{"compound": "CuMnInSe3", "space_group": "Cm", "method": "r²SCAN+rVV10", "nearest neighbours (Cu–Se) [Å]": 2.39, "nearest neighbours (Mn–Se) [Å]": 2.50, "nearest neighbours (In–Se) [Å]": 2.57}